Crystal	Symmetry	System	Theory	Remark	Result
polar orthorhombic (Pca21) Hf0.5Zr0.5O2 with Al on 6.25% of the cation sites and P on 6.25% of the cation sites	-	stress-free, one quasi-random Hf14Zr14Al2P2O64 cell	r2SCAN+rVV10	-	effective coordination number of P 4.0; mean bond length of P 1.561 Å; effective coordination number of O 2.9; mean bond length of O 2.031 Å
α-cristobalite SiO₂(101) terminated by 4.9 non-geminal single silanol groups per nm²	-	reaction O-La(iPrCp)2* + O3 → O-La(iPrCp)(iPrCpO3)* (oxidant's insertion; following O-H* + La(iPrCp)3 → O-La(iPrCp)2* + iPrCpH; the grafted La is bonded to two O and two OH of the surface), 1.63 nm² surface cell	transition-state theory on HSE06-D3(BJ)//r2SCAN+rVV10	not checked against measurements; a barrierless path may exist; a higher saddle may lie on the way; an electron probably moves on adsorption; its electronic state is in doubt; one determinant describes ozone poorly; the reference surface relaxed to a lower form; the surface has already gained unpaired spins	log10 of the rate constant of crossing the barrier in s⁻¹ (from the adsorbed state, 100 °C) -1.7; log10 of the rate constant of crossing the barrier in s⁻¹ (from the adsorbed state, 200 °C) 1.2; log10 of the rate constant of crossing the barrier in s⁻¹ (from the adsorbed state, 300 °C) 3.0; log10 of the rate constant of crossing the barrier in s⁻¹ (from the adsorbed state, 400 °C) 4.4
CdS	F-43m	in tension along [100], other stresses relaxed	RPBE	-	true tensile stress (at 1% tensile strain) 0.29 GPa; true tensile stress (at 2.5% tensile strain) 0.75 GPa; true tensile stress (at 5% tensile strain) 1.60 GPa; true tensile stress (at 7.5% tensile strain) 2.55 GPa; true tensile stress (at 10% tensile strain) 3.59 GPa; true tensile stress (at 12.5% tensile strain) 4.72 GPa
Zn2SnO4 (P4122) with Ga on 12.5% of the Zn sites (3.1×10²¹ cm⁻³)	-	periodic array of neutral dopants, site beside 6 O, at the undoped r2SCAN lattice, site symmetry 2, no spin-orbit coupling	LAK on r2SCAN geometries	not checked against measurements; another form is close in energy, and other methods may prefer it	band velocity relative to the undoped band's (corrected for the array's band folding, at the Fermi surface) 0.99; spectral weight kept by the unfolded band (at the Fermi surface) 98 %; share of the band on Ga (at the Fermi surface) 3.3 %; share of the band on the replaced atom before doping (at the Fermi surface) 2.0 %
the transition state in the aqueous cleavage of the Ge-H bond of Ge(SiH3)3-H (a cluster model of SiGe) by HF with H3O⁺	-	3 further explicit waters, etchant at 1 mol/L, its parts already together, direct path with no adduct; at this point: Ge-F forms, Ge-H breaks and 3 H transfers	B3LYP-D4/C-PCM	-	Ge-H distance (bond to the leaving group) 1.795 Å; magnitude of the imaginary frequency 660 cm-1; Ge-F distance (forming bond) 2.257 Å; angle between the forming bond and the bond to the leaving group 176 degrees
gas-phase oxygen atom transfer reaction IrH(PF₃)₃ + N₂O → IrH(O)(PF₃)₃ + N₂	-	-	transition-state theory with Eckart tunneling on PBE0-D3(BJ)//ωB97X-D3(BJ)	the same calculation in ωB97M-V missed its lab check on rates; needs a change of spin, so may be far slower; strong spin-orbit coupling is left out; a far lower saddle may exist	log10 of the rate constant in cm³ molecule⁻¹ s⁻¹ (100 °C, singlet path, high-pressure limit) -36.9; log10 of the rate constant in cm³ molecule⁻¹ s⁻¹ (200 °C, singlet path, high-pressure limit) -32.0; log10 of the rate constant in cm³ molecule⁻¹ s⁻¹ (300 °C, singlet path, high-pressure limit) -28.8; log10 of the rate constant in cm³ molecule⁻¹ s⁻¹ (400 °C, singlet path, high-pressure limit) -26.5
clean InP(110) slab	-	surface In atom (bonded to 3 P, and to Ru of the adsorbate; 0.2 Å below the adsorbate-free surface's top heavy atom) beside reacted RuO4 (split into O3Ru (on In and P) and O (on In and P)), adsorption density 0.68 nm⁻²	r2SCAN ΔSCF on r2SCAN+rVV10 geometries	its lab check passed, but had no case like this; its calibration, in a metal, may not carry over; other products may be lower	core-level In 3d5/2 binding energy (from the vacuum level of the adsorbate-free surface, calibrated to one measured line) 448.74 eV
Si	-	pair made of a substitutional Zn impurity and a substitutional Se impurity, most stable configuration of each charge state	DD-r2SCAN	-	relaxation volume (charge +1, Fermi level at the valence band top) 6.7 Å³; relaxation volume (charge +1, Fermi level at the conduction band bottom) 4.0 Å³; slope of the formation energy with tensile biaxial strain in the (001) plane (charge +1, Fermi level at the valence band top, minimum over orientations) -85 meV/%; slope of the formation energy with tensile biaxial strain in the (001) plane (charge +1, Fermi level at the valence band top, maximum over orientations) -36 meV/%; slope of the formation energy with tensile strain under uniaxial stress along [110] (charge +1, Fermi level at the valence band top, minimum over orientations) -57 meV/%; slope of the formation energy with tensile strain under uniaxial stress along [110] (charge +1, Fermi level at the valence band top, maximum over orientations) 8 meV/%
uncovered Ru(0001) surface	-	reaction TiCl3* → TiCl2* + Cl* (further dissociation; following TiCl4 → TiCl3* + Cl*; the grafted Ti is bonded to three Ru of the surface), 1.01 nm² surface cell	r2SCAN+rVV10	not checked against measurements; a higher saddle may lie on the way; the forward barrier counts from a state in which a bond has already changed; the saddle covers only a later part of the step; the starting surface has a lower form	activation barrier (from the start of the path) 0.16 eV
gaseous Hf(N(CH3)2)2(HCOO)Cp	-	-	ωB97X-D3(BJ)	-	dipole moment 0.63 D
a-In–Ga–Zn–O with cation ratio In:Ga:Zn = 3:1:2	-	In atom (bonded to 6 O; 3.93 Å from the defect) (the higher in shift of 2 such) at an O vacancy with one H 2.8 Å away (charge -1; as H on metal; the missing O was bonded to 2 In, 1 Ga and 1 Zn; the metals nearest to the vacant site are In at 1.5 Å, In at 2.1 Å, Zn at 2.2 Å, Ga at 2.2 Å and Ga at 3.4 Å)	r2SCAN meta-GGA	not checked against measurements; a learned potential made the glass; metals trap two of the electrons, and in HSE06 such forms are almost never as stable as charge +1; without the cell's charged background, about 0.2 eV higher per unit of positive charge; with the core hole its sign may differ	initial-state In 1s binding-energy shift (relative to its element's mean in the defect-free film) 0.15 eV; initial-state In 1s binding-energy shift (relative to the same atom without the defect) 0.08 eV
a-In-Ga-O (cation ratio In:Ga = 1:2)	-	O atom (bonded to 1 In and 2 Ga; 3.71 Å from the defect) at an O vacancy (charge +2; the missing O was bonded to 1 In and 2 Ga; nearest metals Ga at 2.0 Å, Ga at 2.1 Å, In at 2.2 Å, Ga at 3.3 Å and Ga at 3.5 Å)	LAK on r2SCAN geometries	such values missed their lab check; a learned potential made the glass	quadrupole coupling C_Q of ¹⁷O 4.93 MHz
polar orthorhombic (Pca21) Hf₀.₅Zr₀.₅O₂ with Ga on 12.5% of the cation sites and compensating vacancies on 3.12% of the O sites	-	(111) epitaxial film, biaxial strain of 0%, alloy modelled by one Hf₁₄Zr₁₄Ga₄O₆₂ SQS, spatially uniform switching by oxygen transit through the metal planes, via Pbcm	r2SCAN+rVV10	includes an atom's hop to another site	mean travel of the anions relative to the cations 0.813 Å; effective charge of an anion over its travel -2.01 e
Ir(111) (clean surface)	-	O atom (bonded to C and Ti, and to Ir of the surface; one of 3 alike) of intact adsorbed Ti(OiPr)4, adsorption density 0.63 nm⁻²	r2SCAN ΔSCF on r2SCAN+rVV10 geometries	not checked against measurements	core-level O 1s binding-energy shift (relative to O bonded to C and Ti in gaseous Ti(OiPr)4, after adding the adsorbate-free surface's work function) 0.62 eV; initial-state part of the O 1s shift (relative to O bonded to C and Ti in gaseous Ti(OiPr)4, after adding the adsorbate-free surface's work function) 3.00 eV; final-state (screening) part of the O 1s shift (relative to O bonded to C and Ti in gaseous Ti(OiPr)4, after adding the adsorbate-free surface's work function) -2.38 eV
unmodified AlN (101̄0) surface	-	ordered monolayer of the phosphonic acid C18H39O3P (R-PO(OH)2 → RPO3H* + H*, R = octadecyl, H* on a surface anion), surface density 3.24 molecules per nm², 1 in each cell	rev-vdW-DF2	not checked against measurements; protons moved, so the layer isn't quite the equation's product	reaction energy per molecule (from the uncoated surface and the gas, negative if favourable) -7.87 eV; reaction energy per area (from the uncoated surface and the gas, negative if favourable) -25.5 eV/nm²
WSi₂	I4/mmm	missing W atom	RPBE	the same calculation in r2SCAN missed its lab check on diffusion in compounds; may not be converged with the cell's size	effective formation energy (stoichiometric crystal at 300 °C) 1.72 eV
fully passivated Ge(100)-2×1 with one OH on each dimer atom along one side of the row and one H on each along the other	-	band of the O-H stretch of weakly hydrogen-bonded OH bonded to Ge (one mode per cell) at the reacting site after the step O-H* + HfCl4 → O-HfCl3* + HCl, cell area 1.3 nm²	DFT (PBEsol)	not checked against measurements; the product may have lower forms; rough, from few k-points	infrared intensity (per cell, summed over both in-plane directions) 780 km/mol
a-Ga-Zn-O (cation ratio Ga:Zn = 1:1)	-	O atom (bonded to 1 Ga and 2 Zn; 2.61 Å from the defect) at an O vacancy with one H 2.8 Å away (charge -1; as H on metal; the missing O was bonded to 2 Ga and 1 Zn; the metals nearest to the vacant site are Ga at 1.5 Å, Zn at 1.9 Å, Ga at 2.1 Å, Zn at 3.3 Å and Ga at 3.4 Å)	LAK on r2SCAN geometries	such values missed their lab check; a learned potential made the glass; metals trap two of the electrons	quadrupole coupling C_Q of ¹⁷O 4.34 MHz
AuAl₂	Fm3̄m	suspended (110)-oriented film, 0.64 nm in thickness,, 3-monolayer film, J ∥ [001], 300 K	r2SCAN meta-GGA	not checked against measurements	ballistic conductance per width 6.28 G₀/nm; ballistic conductance per cross-sectional area 0.764 ×10¹⁵ S/m²; ratio to the bulk's ballistic conductance per area 1.04; ratio to the bulk's conductivity (at the same constant relaxation time) 0.818
gas-phase dissociation V(NtBu)H3 → VH3 + NtBu	-	-	CCSD(T)//ωB97X-D3(BJ)	not checked against measurements; some of this molecule's thresholds have a large triples correction	bond dissociation energy at 0 K 4.97 eV
a shorted capacitor of polar (Pca21) ZrO2 (001) between C-ended TiC(111) electrodes	-	8 cation planes thick, rock-salt TiC strained to fit the film, single domain, polarization counted from cubic fluorite, polarity named as it started, at the interface that the polarization points away from	r2SCAN+rVV10	not checked against measurements; the film didn't stay uniform, so its phase and any polarization are only the starting ones; an electrode reconstructed; an interface reacted; the film reconstructed here	distance from the film's outermost cations to the electrode's first plane 1.83 Å; buckling of the electrode's first plane 0.75 Å; Bader charge of the nearer half of the electrode 3.51 e/nm²; mean Bader charge of the film's outermost O -1.28 e; greatest height of the film's O beyond its outermost cations 2.39 Å
gaseous SH(NMe2)	-	name: (dimethylamido)hydridosulfur	binary-encounter-Bethe (BEB) theory on G0W0 levels//ωB97X-D3(BJ)	not checked against measurements	total electron-impact ionization cross section at 10 eV 0.174 Å²; total electron-impact ionization cross section at 12 eV 0.815 Å²; total electron-impact ionization cross section at 15 eV 2.07 Å²; total electron-impact ionization cross section at 20 eV 4.82 Å²; total electron-impact ionization cross section at 30 eV 8.86 Å²; total electron-impact ionization cross section at 50 eV 12.0 Å²
reaction 4 ZrCpCl3(g) + 6 H2(g) + 2 SiH4(g) → ZrSi2(s) + 3 ZrCl4(g) + 10 C2H4(g)	-	-	RPBE//rev-vdW-DF2	this method missed its lab check, putting depositions too far uphill	electronic reaction energy 0.98 eV; reaction free energy with each gas at 1 bar (200 °C) 0.32 eV; reaction free energy with each gas at 1 bar (300 °C) -0.06 eV; reaction free energy with each gas at 1 bar (400 °C) -0.40 eV
interstitial fluorine in amorphous gallium zinc oxide (Ga:Zn = 2:1)	-	-1 charge state, F as fluoride coordinated to Ga (2.05 Å) and Zn (2.05 Å)	r2SCAN meta-GGA	a learned potential made the glass	highest harmonic wavenumber of the defect's atoms, with the host held 342 cm-1; Bader charge of that F -0.81 e